According to r2SCAN+rVV10, BaTe3 in No. 25 has an imaginary part of the interband dielectric function at 3 eV of 11 and an imaginary part of the interband dielectric function at 5 eV of 7.6. According to r2SCAN+rVV10, NaSn2Sb2 in No. 166 has an imaginary part of the interband dielectric function at 3 eV of 21 and an imaginary part of the interband dielectric function at 5 eV of 5.7.